Within RPBE, Si-II is found to have a computed band gap of 0.00 eV. Measurements on Si (Fd-3m) find a band gap of 1.1 eV (bulk).